DFT results

The vacancy–chlorine complex (V_O–Cl_O) in monoclinic zirconium oxide [P21/c] (charge +2, spin 1/2, on the O site with 3 Zr at a mean 2.09 Å and the O site with 3 Zr at a mean 2.09 Å, about C1 symmetry, nucleus: Cl with 4 Zr at 2.43 to 3.01 Å and 4 O at 2.70 to 2.77 Å, part of the defect, 3.88 Å from the atom with the most spin) was studied in HSE06, where its ³⁵Cl nuclear quadrupole coupling constant e²qQ/h equals 13.5 MHz, its electric field gradient asymmetry parameter equals 0.46, its net spin within the atom's Voronoi cell equals 0.076 electrons, its site-projected net spin of s character (PAW sphere) equals 0.004 electrons, its l = 1 component of the spin population in the atom's PAW sphere equals 0.012 electrons and its d-orbital spin population in the atom's PAW sphere equals 0.008 electrons. Within PBEsol on r2SCAN geometries, vacancy-mediated bismuth diffusion in Mo3Al [Pm-3n] (at a Mo lattice site with a paired Mo vacancy, rich limits bounded by the pure elements or by spontaneously forming vacancies, no competing compounds included) (remark: the same calculation in r2SCAN missed its lab check; an upper bound; diffusion in real samples may be far faster) is found to have an activation energy for diffusion including vacancy formation in the molybdenum-rich limit of 5.44 eV and an activation energy for diffusion including vacancy formation in the aluminum-rich limit of 5.12 eV.